* clean CoSi$_{2}$(111) with the surface stacking sequence Si/Co/Si, F atom (in F4Mo; bonded to Mo; one of 3 alike) of reacted MoF6 (split into F4Mo (on Co and Si) and 2 × F (on Si)), 0.91 nm⁻² coverage: PBEsol ΔSCF on r2SCAN+rVV10 geometries (remark: not checked against measurements; other products may be lower) F 1s binding energy plus the adsorbate-free surface's work function minus the 1s binding energy of F bonded to Mo in gaseous MoF$_{6}$ -3.47 eV
* (110) surface of molybdenum with a 2×1 superstructure of oxygen in threefold hollows at half-monolayer coverage, F atom (bonded to 2 Mo of the surface; F-surface Mo 2.08 to 2.20 Å) of reacted NF3 (split into N (on Mo) and 3 × F (on Mo)), 0.89 nm⁻² coverage: RPBE ΔSCF on r2SCAN+rVV10 geometries (remark: not checked against measurements; other products may be lower) F 1s binding energy plus the adsorbate-free surface's work function minus the 1s binding energy of F bonded to N in gaseous NF$_{3}$ -6.22 eV
* ZnO, Mg-for-Zn substitution paired with a F-for-O substitution, charge +1, atom: F with 1 Mg at 1.97 Å and 3 Zn at 2.21 to 2.27 Å, part of the defect: PBEsol ΔSCF on r2SCAN geometries (remark: such values missed their lab check, which had only other elements) F 1s XPS chemical shift vs. F on the O site (q = +1) 0.35 eV
* Si(100)-(2×1), with one Cl on each dimer atom, F atom (bonded to Si of the surface; F-surface Si 1.60 Å) of reacted F2 (split into 2 × F (on Si)), coverage 0.85 per nm²: r2SCAN ΔSCF on r2SCAN+rVV10 geometries (remark: not checked against measurements; other products may be lower) F 1s XPS chemical shift referenced to the F-bonded F atom of gas-phase F$_{2}$ -5.67 eV, initial-state contribution to the F 1s core-level shift relative to F bonded to F in gas-phase F$_{2}$ -2.68 eV, final-state term of the F 1s CLS (ref. F bound to F in gas-phase F$_{2}$) -2.99 eV
* amorphous Al$_{2}$O$_{3}$ with 7.2 F atoms/nm², F atom (bonded to Si, and to Al of the surface; F-Si 1.73 Å, F-surface Al 1.98 Å) of intact adsorbed SiF4, 0.90 nm⁻² coverage: HSE06 ΔSCF on r2SCAN+rVV10 geometries (remark: not checked against measurements; one small patch, and a learned potential made the glass; the surface is metastable, as it has a lower form; at best metastable, as a reacted form is lower; a bond of the surface opens) F 1s BE shift (reference: F attached to Si in SiF$_{4}$ vapor) -1.20 eV
* (101)-oriented α-cristobalite SiO$_{2}$ with a single-silanol surface concentration of 4.9 × 10¹⁴ cm⁻², F atom (bonded to Ge) of intact adsorbed GeF4, 0.61 nm⁻² coverage: HSE06 ΔSCF on r2SCAN+rVV10 geometries (remark: not checked against measurements; at best metastable, as a reacted form is lower) F 1s BE shift (reference: F attached to Ge in GeF$_{4}$ vapor) -2.28 eV
* Ru(0001), with a quarter layer of O in hcp hollows (2×2), F atom (bonded to 3 Ru of the surface) of reacted NF3 (split into FN (on Ru) and 2 × F (on Ru)), coverage 0.99 per nm²: r2SCAN ΔSCF on r2SCAN+rVV10 geometries (remark: not checked against measurements; other products may be lower) F 1s binding energy plus the adsorbate-free surface's work function minus the 1s binding energy of F bonded to N in gaseous NF$_{3}$ -6.59 eV, initial-state part of BE(F 1s) + Φ(adsorbate-free surface) − BE(1s of N-bonded F in NF$_{3}$ gas) -2.26 eV, final-state term of ΔBE(F 1s) vs. F bonded to N in gas-phase NF$_{3}$, after adding the work function Φ of the adsorbate-free surface -4.33 eV
* bare (001) surface of C54-TiSi$_{2}$, F atom (bonded to Ti of the surface) of reacted octafluorocyclobutane (split into F (on Ti), C4F5 (on Ti) and 2 × F (on Si and Ti)), 0.64 nm⁻² coverage: r2SCAN ΔSCF on r2SCAN+rVV10 geometries (remark: not checked against measurements; the thin slab distorts; the surface is metastable, as it has a lower form; other products may be lower) F 1s binding energy plus the adsorbate-free surface's work function minus the 1s binding energy of F bonded to C in gaseous C$_{4}$F$_{8}$ -7.39 eV, initial-state part of BE(F 1s) + Φ(adsorbate-free surface) − BE(1s of C-bonded F in C$_{4}$F$_{8}$ gas) -3.62 eV, final-state term of ΔBE(F 1s) vs. F bonded to C in gas-phase C$_{4}$F$_{8}$, after adding the work function Φ of the adsorbate-free surface -3.77 eV